Calculated properties

At the transition-state theory on r²SCAN+rVV10 (no better than guessing on published processes) level, the initial uptake of bis(ethylbenzene)molybdenum with no inhibitor on TiN(111) with a monolayer of O occupying the next N sites and an H:O ratio of 1:3 in that layer, versus amorphous SiO2 with 4.1 OH per nm² (precursor pressure at the surface 10 Pa) (remark: this method missed its lab check on sticking probabilities; first steps on ideal surfaces, not a film's selectivity; one patch of a glass that a learned potential made; the limits are for a further step that takes 1 s or no time; the slab has a lower form; this approach missed its lab check on selectivity; uptake on SiO2 is rough) shows a log₁₀ of uptake rate on oxidized TiN over SiO2 (lower limit, 150 °C) of -7.7, a log₁₀ of uptake rate on oxidized TiN over SiO2 (lower limit, 250 °C) of -6.1, a log₁₀ of uptake rate on oxidized TiN over SiO2 (lower limit, 350 °C) of -5.0, an upper end of the estimated range of log10 of the oxidized TiN to SiO2 uptake rate ratio at 150 °C of 7.4, an upper end of the estimated range of log10 of the oxidized TiN to SiO2 uptake rate ratio at 250 °C of -2.3 and an upper end of the estimated range of log10 of the oxidized TiN to SiO2 uptake rate ratio at 350 °C of 0.4.